DFT results

Q: What does DFT-r2SCAN give for orthorhombic Au5Ca2Zn5 (Pmmm)?
A: The shear modulus is 32 GPa and the Young's modulus is 87 GPa.

Task: estimate the r²SCAN+rVV10 result for Ni2Ta9S6 (P-62m).
Answer: shear modulus 69 GPa and Young's modulus 178 GPa

Task: estimate the DFT-r2SCAN result for monoclinic Ag3As7Sn (P21/m).
Answer: shear modulus 25 GPa and Young's modulus 65 GPa

Task: estimate the r²SCAN+rVV10 result for triclinic O10Si3SrY2 (P-1).
Answer: shear modulus 50 GPa and Young's modulus 126 GPa